Calculated properties

Crystal	Case	Method	Remark	Result
CF3CO adsorbed on Ru(0001)	-	r2SCAN+rVV10//rev-vdW-DF2	the same calculation in rev-vdW-DF2 missed its lab check	formation energy referenced to gas-phase H₂O, CH₄, HF and H₂ 3.62 eV
adsorbed HCO on Mo(110) with preadsorbed CH₂CHCH₂ at 2.7 per nm²	slab cell with a surface area of 1.12 nm²	r2SCAN+rVV10//rev-vdW-DF2	the same calculation in rev-vdW-DF2 missed its lab check on clean surfaces	E_form (ref. CH₄(g), H₂O(g), H₂(g)) 0.25 eV; adsorption energy difference from the bare surface (positive if weaker) 0.00 eV
adsorbed cyclo-C(CH₃)N(CH₃)SiHN(CH₃) on the (111) surface of iridium	-	optB88-vdW//rev-vdW-DF2	the same calculation in rev-vdW-DF2 missed its lab check	formation energy referenced to gas-phase CH₄, NH₃, SiH₄ and H₂ 0.81 eV
interstitial F in amorphous InGaZnO4	at a site where it rests at charge -1 as a fluoride ion, with F bonded to Ga at 2.02 Å, In at 2.22 Å, Zn at 2.29 Å, Fermi level at the conduction band minimum, against ½F2	DD-PBE0	a learned potential made the glass; not checked against measurements; one site in one model	energy of formation for charge state -1 -3.15 eV